Calculated properties

compound	symmetry	method	remark	net magnetic moment μ [μB/atom]
PdNbO4	P21/c, #14	DFT-r2SCAN	the magnetic order is undecided	0.01
LiFeTaS3	P3m1, #156	r2SCAN+rVV10	-	0.00
GaSi3	R-3m	DFT-r2SCAN	-	0.00
Sr6Nb4O15	C2/c, #15	DFT-r2SCAN	-	0.00
MnSn(OH)6	R-3, #148	r2SCAN+rVV10	-	0.00
Y3NiHfN5	P21/c, #14	DFT-r2SCAN	-	0.00
Hf6Zr2C	I4/mmm, #139	DFT-r2SCAN	-	0.00
KLiO2	Cmme	r2SCANh	-	0.00
LaPtP	P63/mmc, #194	DFT-r2SCAN	-	0.00
CuAlMo2N4	R-3m, #166	DFT-r2SCAN	-	0.00
BaCoInO4	P212121, #19	r2SCAN+U	-	0.00
CaMn3Au2	P6/mmm	DFT-r2SCAN	-	0.66
KSr5Ti4V2N12	P4mm	DFT-r2SCAN	-	0.00
Sc2SnSiSe6	P63/mcm	r2SCAN+rVV10	-	0.00
Rb5ZnGeBr3	P4/mmm	DFT-r2SCAN	-	0.00
FeS	P-62m, #189	r2SCAN+rVV10	-	0.00
Li2CoSn5	C2, #5	DFT-r2SCAN	-	0.00
Sc3BSe6	Pnma, #62	r2SCAN+rVV10	-	0.00
NiFeHTeO6	P21, #4	r2SCANh	-	0.00
CrTiF8	C2/c, #15	r2SCAN+U+rVV10	the magnetic order is undecided	0.20
ZrMo2O7	Pc, #7	r2SCAN+rVV10	-	0.00
Sr2MoO5	P21/c	DFT-r2SCAN	-	0.00
Be2InSi2N5	P63mc, #186	DFT-r2SCAN	-	0.00
Ti3NbAs5	Cc, #9	r2SCAN+rVV10	-	0.00